## hexagonal ordered Ta0.5Nb0.5C (space group P-6)
DFT-PBE results
density of states within about 0.4 eV of the Fermi level: 0.556 states/eV per atom

## trigonal ordered Hf0.75Zr0.25Mn2 (space group P3m1)
DFT-r2SCAN results
remark: doubtful: a missing or small moment may come from starting with too little spin, or none
density of states within about 0.4 eV of the Fermi level: 1.233 states/eV per atom

## monoclinic Al2AsN (space group Cm), Ga at the Al position (site 3 of 4), sublattice concentration 1/16
DFT-r2SCAN results
density of states within about 0.4 eV of the Fermi level: 0.037 states/eV per atom

## hexagonal LuOs2 (space group P63/mmc)
DFT-r2SCAN results
density of states within about 0.4 eV of the Fermi level: 0.852 states/eV per atom

## rhombohedral NbSiC2 (space group R3m)
LAK results
density of states within about 0.4 eV of the Fermi level: 0.381 states/eV per atom

## orthorhombic Ru2Rh3CoAl6 (space group Pmmm), Fe at the Rh position (8-fold site), 16.7% Fe doping
PW91 results
density of states within about 0.4 eV of the Fermi level: 0.429 states/eV per atom

## Au5Sn (space group R32)
WC results
density of states within about 0.4 eV of the Fermi level: 0.290 states/eV per atom

## WC-type NbN, Zr at the Nb position, sublattice concentration 1/18
SCAN results
density of states within about 0.4 eV of the Fermi level: 0.168 states/eV per atom

## trigonal NbWS3Se (space group P3m1), Fe at the Nb position, sublattice concentration 1/4
DFT (LDA) results
remark: doubtful
density of states within about 0.4 eV of the Fermi level: 0.172 states/eV per atom

## beta-MgPd3 (space group Pm-3m), Ce at the Mg position, 25% Ce doping
DFT-PBE results
remark: doubtful: the average over energy may be far from the value at the Fermi level itself, and can even change the other way
density of states within about 0.4 eV of the Fermi level: 0.774 states/eV per atom

## trigonal ordered W0.25Mo0.75N (space group P-3m1)
DFT-PBE results
density of states within about 0.4 eV of the Fermi level: 0.399 states/eV per atom

## monoclinic PtNiGeSi (space group P21/m), neutral Pt-site vacancy, simulation box of 32 atoms
DFT-PBE results
density of states within about 0.4 eV of the Fermi level: 0.376 states/eV per atom

## WSiC2 (space group R3m), B substituting for Si, 1 in 7
DFT-PBE results
density of states within about 0.4 eV of the Fermi level: 0.352 states/eV per atom

## trigonal SnPt3S2Se6 (space group P3m1)
PBE+D3(BJ) results
remark: doubtful: it relaxed to a cell whose proportions differ from the given one's by over 8%
density of states within about 0.4 eV of the Fermi level: 0.191 states/eV per atom

## rhombohedral AgSbTe2 (space group R-3m), Pb at the Ag position, sublattice concentration 1/7
DFT-r2SCAN results
density of states within about 0.4 eV of the Fermi level: 0.204 states/eV per atom

## TaNbWSe4S2 (space group Cm)
optB88-vdW results
remark: doubtful: the average over energy may be far from the value at the Fermi level itself, and can even change the other way
density of states within about 0.4 eV of the Fermi level: 0.389 states/eV per atom

## orthorhombic Si2CGe (space group Pmm2), Sb at the Si position (next to 2 Ge and 2 Si), sublattice concentration 1/16
DFT-PBE results
density of states within about 0.4 eV of the Fermi level: 0.148 states/eV per atom

## hexagonal LaMn2Li3 (space group P6/mmm)
vdW-DF-C09 results
density of states within about 0.4 eV of the Fermi level: 0.817 states/eV per atom
largest spin moment on one atom: 3.431 μB

## monoclinic ordered PtGe0.25Si0.75 (space group Pm), Ga at the Si position (site 2 of 3), sublattice concentration 1/12
DFT-PBE results
density of states within about 0.4 eV of the Fermi level: 0.246 states/eV per atom

## Ni8GeSi3 (space group Pm), Zn substituting for Ni (site 5 of 8), 1 in 16
rev-vdW-DF2 results
density of states within about 0.4 eV of the Fermi level: 0.422 states/eV per atom

## TaMoN2 (space group P3)
DFT-PBE results
density of states within about 0.4 eV of the Fermi level: 0.510 states/eV per atom

## tetragonal VWMo2Si8 (space group I-4m2), neutral Si-site vacancy (next to 3 Mo, 5 Si and 2 W), simulation box of 24 atoms
DFT (LDA) results
density of states within about 0.4 eV of the Fermi level: 0.439 states/eV per atom

## Hf4ZrTi2IrSi8 (space group Pm)
DFT-PBEsol results
density of states within about 0.4 eV of the Fermi level: 0.429 states/eV per atom

## SiMoN2 (space group P3m1), Sn substituting for Si, 25% Sn
DFT-PBE results
density of states within about 0.4 eV of the Fermi level: 0.163 states/eV per atom

## triclinic Pt4Ag (space group P-1)
DFT-r2SCAN results
remark: doubtful
density of states within about 0.4 eV of the Fermi level: 1.095 states/eV per atom

## alpha-Na2IrO3, neutral Na-site vacancy (site 3 of 3), simulation box of 36 atoms
DFT-PBEsol results
density of states within about 0.4 eV of the Fermi level: 0.491 states/eV per atom
spin polarisation near the Fermi level: -29.18 %
net spin moment of the cell: 6.449 μB
largest spin moment on one atom: 0.475 μB

## trigonal NbWSSe3 (space group P3m1), neutral Se-on-S antisite defect, simulation box of 24 atoms
r²SCAN+D3(BJ) results
density of states within about 0.4 eV of the Fermi level: 0.335 states/eV per atom

## monoclinic W2TiMoO8 (space group Cm), N at the O position (site 6 of 8), 12.5% N doping
DFT-r2SCAN results
density of states within about 0.4 eV of the Fermi level: 0.163 states/eV per atom

## trigonal Ta2CN (space group P3m1), neutral Ta-site vacancy (next to 3 C and 1 N), simulation box of 36 atoms
DFT-r2SCAN results
density of states within about 0.4 eV of the Fermi level: 0.383 states/eV per atom

## monoclinic GeCSi6 (space group Pm)
revTPSS results
density of states within about 0.4 eV of the Fermi level: 0.101 states/eV per atom

## ReO3 (space group P6322), Nb substituting for Re, under +1.5% of biaxial strain in the (0001) plane, 1 in 6
DFT-r2SCAN results
density of states within about 0.4 eV of the Fermi level: 0.248 states/eV per atom

## MoNbS2Se2 (space group P-6m2), Cl substituting for Se, 12.5% Cl
DFT-PBE results
density of states within about 0.4 eV of the Fermi level: 0.328 states/eV per atom